Al4CuRu3 (P2/m) was studied in MACE-MPA-0 (machine-learned potential), where its shear modulus (Hill average) equals 68.76 GPa, its Young's modulus (Hill average) equals 179.8 GPa, its Poisson's ratio (Hill average) equals 0.308, its longitudinal speed of sound in a polycrystal equals 5.878 km/s, its transverse speed of sound in a polycrystal equals 3.098 km/s and its elastic Debye temperature equals 430.4 K.
ZnKP (P-6m2) was studied in PET-MAD-S 1.6 (machine-learned potential), where its shear modulus (Hill average) equals 31.04 GPa, its Young's modulus (Hill average) equals 75.30 GPa, its elastic constant C11 equals 126.8 GPa, its elastic constant C12 equals 32.39 GPa, its elastic constant C13 equals 8.57 GPa and its elastic constant C33 equals 67.49 GPa.
Rh3CaGe2 (P6/mmm) was studied in PBEsol, where its shear modulus (Hill average) equals 81.79 GPa, its Young's modulus (Hill average) equals 208.7 GPa, its elastic constant C11 equals 237.0 GPa, its elastic constant C12 equals 74.33 GPa, its elastic constant C13 equals 123.7 GPa and its elastic constant C33 equals 314.7 GPa.
Ti4C3Pb (R-3m) was studied in PET-OMAD-S (machine-learned potential), where its shear modulus (Hill average) equals 85.32 GPa, its Young's modulus (Hill average) equals 217.0 GPa, its elastic constant C11 equals 326.6 GPa, its elastic constant C12 equals 98.36 GPa, its elastic constant C13 equals 80.55 GPa and its elastic constant C33 equals 263.2 GPa.
Within PET-OMat-S (machine-learned potential), ScRh2NiB (P4/mmm) is found to have a shear modulus (Hill average) of 85.67 GPa, a Young's modulus (Hill average) of 223.1 GPa, an elastic constant C11 of 367.9 GPa, an elastic constant C12 of 114.6 GPa, an elastic constant C13 of 100.7 GPa and an elastic constant C33 of 327.7 GPa.
NbAlPb2O6 (Fm-3m) was studied in LDA, where its shear modulus (Hill average) equals 102.0 GPa, its Young's modulus (Hill average) equals 261.6 GPa, its elastic constant C11 equals 317.5 GPa, its elastic constant C12 equals 141.0 GPa and its elastic constant C44 equals 112.4 GPa.
Within MACE-MPA-0 (machine-learned potential), Sr4As2O (I4mm) is found to have a shear modulus (Hill average) of 28.78 GPa, a Young's modulus (Hill average) of 72.02 GPa, an elastic constant C11 of 101.2 GPa, an elastic constant C12 of 23.86 GPa, an elastic constant C13 of 26.01 GPa and an elastic constant C33 of 81.68 GPa.
Within PET-OMat-S (machine-learned potential), Zr3Fe2Cu (Cmmm) is found to have a shear modulus (Hill average) of 43.24 GPa, a Young's modulus (Hill average) of 116.5 GPa, a Poisson's ratio (Hill average) of 0.347, a longitudinal speed of sound in a polycrystal of 4.931 km/s, a transverse speed of sound in a polycrystal of 2.387 km/s and an elastic Debye temperature of 314.5 K.
CdBa2Se2F2 (P-4m2) was studied in SevenNet-0+D3(BJ) (machine-learned potential), where its shear modulus (Hill average) equals 19.78 GPa, its Young's modulus (Hill average) equals 51.72 GPa, its elastic constant C11 equals 81.89 GPa, its elastic constant C12 equals 26.70 GPa, its elastic constant C13 equals 35.44 GPa and its elastic constant C33 equals 50.68 GPa.
Zr3S (P6_322) was studied in PBEsol, where its shear modulus (Hill average) equals 41.03 GPa, its Young's modulus (Hill average) equals 110.5 GPa, its elastic constant C11 equals 175.1 GPa, its elastic constant C12 equals 88.66 GPa, its elastic constant C13 equals 98.06 GPa and its elastic constant C33 equals 161.9 GPa.
Within MACE-MPA-0 (machine-learned potential), Y4InGaN2 (P-6m2) is found to have a shear modulus (Hill average) of 45.87 GPa, a Young's modulus (Hill average) of 115.0 GPa, an elastic constant C11 of 137.9 GPa, an elastic constant C12 of 47.29 GPa, an elastic constant C13 of 45.60 GPa and an elastic constant C33 of 145.7 GPa.
HgSrBaGe (F-43m) was studied in BEEF-vdW, where its shear modulus (Hill average) equals 19.41 GPa, its Young's modulus (Hill average) equals 47.49 GPa, its elastic constant C11 equals 57.16 GPa, its elastic constant C12 equals 14.31 GPa, its elastic constant C44 equals 18.17 GPa and its Poisson's ratio (Hill average) equals 0.223.